First-principles data

Hf<sub>4</sub>IrAg (space group P4/mmm, #123)
functional: r2SCAN
volume: 20 Å³/atom

Y<sub>2</sub>NpS<sub>3</sub> (space group I4/mmm, #139)
functional: r2SCAN
density: 6.57 g/cm³
energy above competing phases: 1 meV/atom
cohesive energy: 5.78 eV/atom
states at Fermi level: 0.54 per eV per atom

Ca<sub>4</sub>As<sub>2</sub>S (space group I-42d, #122)
functional: strained cells' stresses (r2SCAN+rVV10)
longitudinal modulus, as AMSET was given it: 92 GPa

Sc4TiN5 (space group I4/mmm)
functional: r2SCAN
shear modulus: 178 GPa
Young's modulus: 422 GPa

Ba<sub>2</sub>PrGaSe<sub>5</sub> (space group Cmc2<sub>1</sub>, #36)
functional: HSE06
remark: without spin-orbit coupling
density-of-states mass of the holes in HSE06: 0.97 mₑ
density-of-states mass of the electrons in HSE06: 0.32 mₑ
complexity factor of the holes in HSE06: 1.7
hole mass in HSE06, in the lightest direction: 0.30 mₑ
hole mass in HSE06, in the heaviest direction: 2.14 mₑ
least vertical distance from the holes' band to the next, near its edge, in HSE06: 0.05 eV

AgIn2AsS2 (space group I-4m2)
functional: TASK
calculated excess of the least direct gap over the band gap in TASK: 0.00 eV

TiTaSbO6 (space group P-1)
functional: r2SCANh
calculated band gap: 3.5 eV

Cu<sub>2</sub>BeGeS<sub>4</sub> (space group I-42m, #121)
functional: r2SCANh
calculated least direct gap: 1.54 eV
calculated band gap with spin-orbit coupling: 1.43 eV
density: 4.08 g/cm³
energy above competing phases: 17 meV/atom

MnTaO<sub>4</sub> (space group P-1, #2)
functional: Boltzmann equation in r2SCAN
share of the lattice thermal conductivity that is tunnelling between modes at 300 K by the Boltzmann equation in r2SCAN: 4.47 %
mean width of the phonons, as a share of their frequency, in r2SCAN at 300 K: 1.6 %

AgCuAl<sub>2</sub>Se<sub>4</sub> (space group I-42m, #121), gap: HSE06, wavelength: 1310, height: 262
functional: an index that was given by hand
remark: with an index that was given by hand
least pitch of two waveguides at 1310 nm: 1343 nm
highest principal refractive index at 1310 nm: 2.57

BiNiSe (space group P2<sub>1</sub>3, #198)
functional: r2SCAN+rVV10
formation energy: -0.3 eV/atom

ZnInGeAs<sub>3</sub> (space group Cm, #8)
functional: Meep, on r2SCAN
wire-grid extinction ratio at 193 nm: 17.0 dB
wire-grid transmittance at 193 nm: 32 %

V<sub>7</sub>Pd (space group Im-3m, #229)
functional: r2SCAN
formation energy: -0.1 eV/atom

monoclinic hafnium oxide
functional: HSE06, of the electrons alone, at long wavelengths
birefringence: 0.074
refractive index: 2.065
experimental value: HfO2 (monoclinic, P21/c): refractive index 1.88 (film, at 630 nm, sputtered 120 min, 410 nm thick, spectrophotometry)

ZrIr (space group Cmcm, #63), no spin
functional: r2SCAN
density: 12.93 g/cm³
cohesive energy: 7.35 eV/atom
states at Fermi level: 0.64 per eV per atom

C15 ZrCo<sub>2</sub>
functional: r2SCAN
calculated band gap: 0.0 eV